Computed values

Crystal & Space group & Case & Functional & Near-Fermi-level density of states (DOS, window half-width ≈ 0.4 eV) [states/eV per atom] \\
\hline
AgCu$_{6}$ & No. 148 & Pt dopant on an Ag site (Pt$_\text{Ag}$), 1 in 4 & r2SCAN+SOC & 0.304 \\
Ni$_{2}$AuIn$_{2}$ & No. 156 & neutral Ni vacancy (V$_\text{Ni}$) (next to 4 Au, 4 In and 3 Ni), 30-atom cell & PBEsol & 0.579 \\
ScPd$_{5}$Te & No. 123 & I dopant on a Te site (I$_\text{Te}$), 1 in 4 & PBEsol & 0.408 \\
Hf$_{3}$Ge$_{2}$ & No. 127 & vanadium dopant on a Ge site, 1 in 12 & PBEsol & 0.674 \\
La6As2P3Se & P-1 & - & HSE06 & 0.187 \\
Ca$_{5}$AuZn$_{4}$ & No. 123 & neutral Zn vacancy (V$_\text{Zn}$) (site 1 of 2), 40-atom cell & r2SCAN+SOC & 0.631 \\
Sr$_{2}$MgGa$_{3}$Sn$_{4}$ & No. 21 & - & vdW-DF-cx & 0.360 \\
Mg$_{3}$IrGa$_{3}$Ge$_{2}$ & No. 157 & Sb dopant on a Ge site (Sb$_\text{Ge}$), 1 in 6 & r2SCAN & 0.306 \\